Computed values

formula, functional, remark, segregation energy from its most stable site in bulk Mo (negative if bound) [eV]
C diffusion along the bcc Mo Σ5[001](310) STGB, RPBE, the same calculation in r2SCAN missed its lab check, -2.08